bare Si0.5Ge0.5(100), with buckled dimers (p(2×2)), etch step (*Ge)2(*SiF)GeF → (*Ge)2GeF2 + *Si (F moving from its neighbour; once the site has reacted with 1 F2), 1.22 nm² cell by transition-state theory on HSE06-D3(BJ)//r2SCAN+rVV10 (remark: r2SCAN+rVV10 missed its lab check on barriers; one random arrangement of the alloy) => barrier-crossing rate constant at 25 °C, expressed as log10(k/s⁻¹) -29.1, barrier-crossing rate constant at 250 °C, expressed as log10(k/s⁻¹) -10.9, barrier-crossing rate constant at 600 °C, expressed as log10(k/s⁻¹) -1.2
single Co adatom on the Al(111) surface alloy with 25 at.% Sn in the outermost layer by r2SCAN+rVV10 (remark: the adatom is metastable, as it's lower once it enters or rearranges the surface; functionals disagree on its spin; the added element's arrangement is assumed) => d_min(adatom–Al) at the lowest-energy adsorption site 2.39 angstrom, height above the topmost atom of the clean surface at the most stable adsorption site 0.55 angstrom, Bader charge at the preferred adsorption site -1.49 e, adatom local spin magnetic moment, magnitude, by Hirshfeld analysis at the energetically most favorable site 1.56 μB
Si3N4 (amorphous, 4.3 NH2 + 4.3 NH per nm²), N atom (in a molecule with no bond to the surface; bonded to 2 C and Si; one of 2 alike) of intact adsorbed SiMe2(NMe2)2, coverage 0.86 × 10¹⁴ cm⁻² by r2SCAN ΔSCF on r2SCAN+rVV10 geometries (remark: its lab check passed, but had no case like this; one small patch, and a learned potential made the glass; the surface is metastable, as it has a lower form) => N 1s binding energy (referenced to the vacuum level of the adsorbate-free surface, calibrated to one measured line) 403.05 eV, N 1s core-level shift with respect to the substrate line 2.03 eV, initial-state part of BE(N 1s) − BE(substrate N 1s) 1.25 eV, final-state relaxation term in BE(N 1s) − BE(substrate N 1s) 0.78 eV
decomposition of chemisorbed or physisorbed AlH(CH3) to surface-bound Al(CH3) and H on Al/Ru-terminated RuAl(110) by RPBE//rev-vdW-DF2 (remark: the top lies below the separated reactants or products) => E_a from the adsorbed reactant 0.06 eV